{"formula": "low-cristobalite SiO₂ (101) facet terminated by single silanols at 4.9/nm²", "case": "Mo atom (in Cl4HMoO; bonded to O and 4 Cl, and to O of the surface) of the adsorbed product of the step O-H* + MoOCl4 → O-MoCl4(OH)*, surface concentration Γ = 0.61 nm⁻²", "xc": "r2SCAN ΔSCF on r2SCAN+rVV10 geometries", "remark": "its lab check passed, but had no case like this; its calibration, in a metal, may not carry over; the product may have lower forms; less sure, as electrons probably drifted into a level that the hole pulls down; functionals disagree widely; less sure for a transition metal in a compound", "Mo 3d5/2 core-level binding energy (CLBE, from the surface's pre-adsorption vacuum level, aligned to one measured peak) [eV]": 239.36}
{"formula": "amorphous InGaZnO4", "case": "Zn atom (bonded to 5 O; 3.73 Å from the defect) at an O vacancy holding two H (charge +2; as one H on metal and a hydroxyl; the missing O was bonded to 2 Ga and 1 Zn; nearest metals Ga at 1.8 Å, Ga at 1.9 Å, Zn at 2.5 Å, Zn at 3.9 Å and Ga at 3.9 Å)", "xc": "r²SCAN", "remark": "such values missed their lab check; a learned potential made the glass; the sign means little, as η is near 1", "⁶⁷Zn quadrupole coupling C_Q (eQV_zz/h) [MHz]": -28.3, "asymmetry η_Q of the quadrupole coupling tensor": 0.99}